Computed values

r2SCAN gives IrRhY2Zn (Imm2, no. 44) a bare conduction-electron plasma energy Ep of 4.11 eV, a smallest principal value of unscreened ħω_p of 3.45 eV, a position of the lowest plasmon resonance of 12.36 eV, a solar absorptance at zero transmittance of 46 %, a visible transmittance T_vis at a film thickness of 10 nm of 33 % and a spectral width of the indefinite-permittivity range of 0.00 eV.
r2SCAN+U predicts that calcite-type CCoO3 has a mean combined spin moment of each Co atom and the polarization it induces of 3 Bohr magnetons.
r2SCAN predicts that Np3O12Rb4Sr (Im-3m, no. 229) has a convex hull distance ΔE_hull of 0.0 meV per atom, a cohesive energy of the solid of 5.49 eV/atom, a crystal density of 6.70 g cm⁻³ and a formation energy with SOC of -2.924 eV/atom.
r2SCAN predicts that Fe3GeZr2 (P63/mmc, no. 194) has a G of 90.3 GPa, a Young's modulus of 222 GPa, a Poisson's ratio ν of 0.23, a crystal density of 7.75 g cm⁻³, a B of 135 GPa and a universal elastic anisotropy (AU) of 0.25.
r2SCAN predicts that BCrNb (Pnma, no. 62) has a nearest-neighbour Cr–B distance of 2.20 Å and a nearest-neighbour Nb–B distance of 2.40 Å.
r2SCAN gives Pt2RhSn3Y3 (P-62m, no. 189) an occupation n_5s per Sn atom of 1.3, a DOS-weighted average of E − EF over occupied Sn 5s states of -7.91 eV, an occupation n_5p per Sn atom of 2.8 and a DOS-weighted average of E − EF over occupied Sn 5p states of -3.00 eV.
r2SCAN gives VMoB2 (Pmc21) a nearest-neighbour B–B distance of 1.82 Å, a nearest-neighbour V–B distance of 2.25 Å and a nearest-neighbour Mo–B distance of 2.28 Å.
r2SCAN gives CdIn3Mg4 (P4/mmm, no. 123) a plasma frequency ωp of 8.73 eV, a root-mean-square Fermi velocity of 13.3 ×10⁵ m/s, an interconnect figure of merit ρλ of 9.01 ×10⁻¹⁶ Ω m², a lowest plasma frequency ωp of 8.02 eV, a maximum plasma frequency of 9.06 eV and an electrical resistivity times electron mean free path (ρ·λ) for transport along the best axis of 8.48 ×10⁻¹⁶ Ω m².
r2SCAN gives Li2ScAsSe4 (P2/m) an average electron effective mass of 0.31 m_0.
r2SCAN+rVV10 gives At3CsGe (R3m, no. 160) an electron effective mass mn* (density of states) of 0.48 m_0, an effective density of states in the conduction band at 300 K of 8.2e+18 cm^-3, a gap to the next-higher conduction band of 0.28 eV, an effective mass of a hole (m*h) of 0.16 m_0, a valence band DOS mass of 0.18 m_0 and an effective density of states in the valence band at 300 K of 1.9e+18 cm^-3.
r2SCAN shifted to the HSE06 gap gives MgSeO4 (Pnma) a long-wavelength index of refraction of 1.69, a high-frequency dielectric constant of 2.87, a n at 589 nm of 1.71, an optical anisotropy Δn in the long-wavelength limit of 0.026, an optical birefringence at 589 nm of 0.026 and an Abbe number Vd of 56.
r2SCAN predicts that IrN4Ti6 (Cmcm, no. 63) has an imaginary part of the dielectric constant due to interband transitions at 0.5 eV of 79, an imaginary part of the dielectric constant due to interband transitions at 0.75 eV of 40, an imaginary part of the dielectric constant due to interband transitions at 1 eV of 35, an imaginary part of the dielectric constant due to interband transitions at 1.25 eV of 32, an imaginary part of the dielectric constant due to interband transitions at 1.5 eV of 27 and an imaginary part of the dielectric constant due to interband transitions at 2 eV of 19.
HSE06 gives Fe2O9PdSr3 (P-3m1, no. 164) a calculated bandgap of 0.0 eV.
r2SCAN gives As3SeY4 (I4/mmm, no. 139) a CIE 1976 lightness of 62, an a* coordinate in CIELAB color space of -2, a b* value of -4 and a metric chroma C*ab of 4.
r2SCAN gives BaIn2Pd2Sr (P-3m1, no. 164) a volume-specific absorption cross-section σ_abs/V of a small sphere in H₂O (400–700 nm) of 36 μm²/μm³ and a volume-specific absorption cross-section σ_abs/V of a small sphere in H₂O (700–1350 nm) of 7.1 μm²/μm³.
r2SCAN+rVV10 shifted to the HSE06 gap predicts that KC6OF5·2H2O (C2/c, no. 15) has an optical absorption edge at 1 μm⁻¹ (direct transitions only) of 4.91 eV, a calculated absorption onset relative to the band gap of 1.17 eV, an optical absorption edge at 10 μm⁻¹ (direct transitions only) of 4.95 eV, a linear absorption coefficient (direct transitions, 589 nm) of 0.00 per μm and an ideal solar cell efficiency for a 0.5 μm thick absorber with direct absorption only of 0.0 %.